First-principles data

Compound; Symmetry; System; experiment; Theory; Remark; Effective mass of electrons [mₑ]
Sc₂InGa₂N₅; R3̄m; -; -; PBE; -; 0.34
Mn2SeSO8; Amm2; -1% biaxial strain in the (001) plane; -; r²SCAN; -; 0.54
BaPbZr₂O₆; Pmm2; +3% equibiaxial strain in (100), other strain components zero; -; r²SCAN; doubtful; 0.73
ScAlO3; R3c; -; -; PBE; doubtful; 2.74
Sb2AlFeO6; Pmm2; -; -; PBEsol; "not the ground state; doubtful: the gap is so narrow that the bands may be inverted"; 1.71
PbZnTe₂; P3m1; -; -; PBE+D3; -; 0.29
Pb₂SnTiO₆; Pmm2; +1.6% equibiaxial strain in (001), other strain components zero; -; LDA; -; 0.77
InGa₃O₆; Cm; +2.4% strain along the [001] axis, no transverse cell relaxation; -; PBE; doubtful: the differences between the cells may be largely numerical noise or rounding; 0.19
Tl₂Na₃Ag₃Se₄; Cm; -; -; PBE; doubtful; 0.59
Mg₂TiO₄; P4₁22; -3% (001) biaxial strain; -; r²SCAN; -; 2.92
GaTe; -; two-dimensional structure, biaxial strain ε∥ = +0.75%; -; PBE+D3(BJ); -; 0.28
ZnGa6SiN8; P-42m; +3.6% shear strain between [110] and [001]; -; AM05; -; 0.19
half-Heusler LiCdP; F-43m; -; -; revPBE; -; 0.07
InGaO₃; Cm; -3% (100) biaxial strain; -; PBE; -; 0.17
Be₂YN₂Cl; P6̄m2; -; -; PBE; -; 1.06
AgLiTa₂O₆; Cmmm; in the NaLiTa₂O₆ lattice; -; PBEsol; -; 0.40
Li₂TaVO₆; R3̄; in the Li₂TaPO₆ lattice; -; PBE; -; 0.66
rock-salt BaS; Fm-3m; +1.5% biaxial strain in the (001) plane, other dimensions held; -; PBEsol; doubtful; 0.42
hexagonal ZnSe; -; -0.75% (0001) biaxial strain; unstrained ZnSe (zincblende, F-43m): electron mass = 0.14 m_e; MS2; -; 0.12
AlB₃N₂P₂; P6̄m2; -; -; r²SCAN+rVV10; -; 0.32
W4S3Se5; P3m1; -; -; LDA; -; 0.50
SnO₂; P4₂/nmc; -; SnO2 (P42/mnm): electron mass = 0.3 m_e (density-of-states); AM05; -; 0.16
Sc₂AlIn₃N₆; C2/m; [100], [010] shear strain component = +3.38%; -; LDA; doubtful; 0.24
Sc₅AlN₆; C2/m; -0.5% [100] uniaxial strain; -; PBE; doubtful: the gap is so narrow that the bands may be inverted; 0.25